Calculated properties

Calculations on LaYCF (P-3m1, no. 164) with DFT-r2SCAN yield a formation energy of -1.73 eV per atom.
With r²SCAN, averaged at 300 K, we obtain for BeAlWN3 (P3m1) a mean hole mass of 0.57 mₑ.
Calculations on Sb2SiS4F4 (C2, no. 5) with r²SCAN+rVV10 yield a calculated Kane energy of the transition across the least direct gap of 1.11 eV.
Calculations on Li4H3F (P-6m2, no. 187) with DFT-PBEsol yield a calculated band gap of 3.00 eV.
Experiment gives RhBe2 (phase not stated) a density of 6.775 g/cm³ (X-ray density). With DFT-r2SCAN, we obtain for RhBe2 (I4/mmm) a density of 6.79 g/cm³, an energy above competing phases of 53 meV/atom, a cohesive energy of 4.88 eV/atom and a states at Fermi level of 0.19 per eV per atom.
Calculations on zirconium niobium carbide (ZrNbC) (Pnma, no. 62) with DFT-PBEsol yield a formation energy of -0.57 eV per atom.
With DFT-PBEsol, we obtain for Na5SbS4Br2 (Amm2, no. 38) a net magnetic moment of 0.00 μB per atom.
Calculations on InTeI (P3m1, no. 156) with DD-RSH-CAM with spin-orbit coupling yield a calculated excess of the least direct gap over the band gap by DD-RSH-CAM of 0.00 eV.
With r²SCAN with spin-orbit coupling, we obtain for lithium barium silver hydride (LiBa2AgH6) (P4/mmm, no. 123) a spin splitting at the valence edge in r2SCAN of 0.000 meV, a Rashba coefficient of the valence edge in r2SCAN of 0.00 eV Å, a spin splitting at the conduction edge in r2SCAN of 0.000 meV, a Rashba coefficient of the conduction edge in r2SCAN of 0.00 eV Å and a valley splitting of the valence edge in r2SCAN of 0.000 meV.
With DFT-r2SCAN, we obtain for CsRb2LuF6 (P21/c) a density of 4.73 g/cm³ and a cohesive energy of 4.72 eV/atom.
With DFT-r2SCAN, we obtain for ordered Ta0.5Nb0.5B2 (Immm, no. 71) (wavelength: 633, thickness: 10) a chroma C* of 3, a share of sunlight that a flat surface absorbs of 23 %, a share of daylight that a film 10 nm thick passes of 22 % and a width of the hyperbolic range of photon energy of 0.00 eV.
With r²SCAN, averaged at 300 K, we obtain for lanthanum silver selenide (LaAgSe2) (P-421m, no. 113) a mean hole mass of 0.74 mₑ.